When a randomly mixed alloy of Co2Fe0.5Zr0.5Al (#225) is calculated with r²SCAN, the mean nearest-neighbour Co–Fe distance is 2.49 Å and the mean nearest-neighbour Co–Zr distance is 2.59 Å.
We ran r²SCAN+U on a random alloy of LuV0.25Mn0.75O3 (Pnma) and found that its mean nearest-neighbour V–O distance is 2.01 Å and its mean nearest-neighbour Mn–O distance is 2.02 Å.
We ran r²SCAN+rVV10 on a randomly mixed alloy of GeSeS (#43) and found that its mean nearest-neighbour Ge–Se distance is 2.36 Å and its mean nearest-neighbour Ge–S distance is 2.23 Å.
We ran r²SCAN on a randomly mixed alloy of ZnGeP1.25As0.75 (#122) and found that its mean nearest-neighbour Zn–As distance is 2.44 Å, its mean nearest-neighbour Zn–P distance is 2.37 Å, its mean nearest-neighbour Ge–As distance is 2.42 Å and its mean nearest-neighbour Ge–P distance is 2.35 Å.
We ran r²SCAN on a randomly mixed alloy of Mg0.767Hf0.233Rh (#221) and found that its mean nearest-neighbour Hf–Rh distance is 2.70 Å and its mean nearest-neighbour Mg–Rh distance is 2.71 Å.
We ran r²SCAN+U on a randomly mixed alloy of YV0.625Ti0.375O3 (#62) and found that its mean nearest-neighbour Ti–O distance is 1.98 Å and its mean nearest-neighbour V–O distance is 2.06 Å.
When a randomly mixed alloy of Ti0.762Sn0.238O2 (#136) is calculated with r²SCAN, the mean nearest-neighbour Sn–O distance is 2.05 Å and the mean nearest-neighbour Ti–O distance is 1.97 Å.
When a randomly mixed alloy of Zn0.25Cd0.75S (#186) is calculated with r²SCAN+rVV10, the mean nearest-neighbour Cd–S distance is 2.53 Å and the mean nearest-neighbour Zn–S distance is 2.35 Å.